Task: estimate the r2SCAN+rVV10 result for the reaction Sn-O + NH3 → Sn-NH2 + H-O of one molecule with one Sn-O bond in amorphous-phase SnO2 (representative Sn–O bond of 2.12 Å, attacked Sn 6-coordinated by O, leaving O bonded to 4 Sn at 95°, 100° and 117° to the bond, pristine glass before the molecule arrives) (remark: a learned potential made the glass).
Answer: Bader charge of the attacked Sn 2.58 e and Bader charge of the leaving O -1.32 e